{"formula": "orthorhombic Cs2LiAuS2", "sg": "Cccm", "xc": "an optimally tuned hybrid (PBE-based)", "tuned short-range Hartree–Fock exchange fraction [%]": 32.8, "spread of the Wannier function used for tuning [Å²]": 3.10}
{"formula": "chalcopyrite silver aluminium sulfide", "xc": "an optimally tuned hybrid (PBE-based)", "tuned short-range Hartree–Fock exchange fraction [%]": 32.2, "spread of the Wannier function used for tuning [Å²]": 2.02}
{"formula": "cubic Rb3SbS3", "sg": "P213", "xc": "an optimally tuned hybrid (PBE-based)", "tuned short-range Hartree–Fock exchange fraction [%]": 33.0, "spread of the Wannier function used for tuning [Å²]": 3.98}
{"formula": "rhombohedral RbLaS2", "sg": "R-3m", "xc": "an optimally tuned hybrid (PBE-based)", "tuned short-range Hartree–Fock exchange fraction [%]": 32.2, "spread of the Wannier function used for tuning [Å²]": 2.50}
{"formula": "orthorhombic K2PdS2", "sg": "Immm", "xc": "an optimally tuned hybrid (PBE-based)", "tuned short-range Hartree–Fock exchange fraction [%]": 28.0, "spread of the Wannier function used for tuning [Å²]": 2.13}
{"formula": "AlTaP2N6", "sg": "C2/c", "xc": "an optimally tuned hybrid (PBE-based)", "tuned short-range Hartree–Fock exchange fraction [%]": 21.5, "spread of the Wannier function used for tuning [Å²]": 1.53}
{"formula": "rhombohedral Ba7O2H7Cl3", "sg": "R3m", "xc": "an optimally tuned hybrid (PBE-based)", "tuned short-range Hartree–Fock exchange fraction [%]": 37.6, "spread of the Wannier function used for tuning [Å²]": 2.32}
{"formula": "tetragonal KAlTe2", "sg": "I-42d", "xc": "an optimally tuned hybrid (PBE-based)", "tuned short-range Hartree–Fock exchange fraction [%]": 39.6, "spread of the Wannier function used for tuning [Å²]": 2.89}